Simulation summary

Within r2SCAN on HSE06 geometries, Ga_Si–Li_i in quartz (silica) [P3221] (charge -1, spin 1/2, about C1 symmetry, nucleus: O with 1 Si at 1.57 Å and 1 Ga at 1.85 Å, 1.85 Å from the atom with the most spin) (remark: this charge is never the stable one) is found to have a ¹⁷O quadrupole coupling constant of -3.94 MHz and a Voronoi atomic spin population ρ of 0.042 electrons.
Within LDA on r2SCAN+rVV10 geometries, a slab model of the orthorhombic Pbcn HfO2 (111) surface (free-standing, 2 cation layers) (indexed on a 4.9 × 5.7 × 5.2 Å cell, bare) (remark: not checked against measurements; it may have no barrier to the lower form; only metastable) is found to have a surface energy σ (mean of both faces) of 1.55 J/m^2, an E_rel (reference: bulk monoclinic P21/c) of 1348.4 meV per cation and a magnitude of the vacuum-level offset between the two faces of 0.00 eV.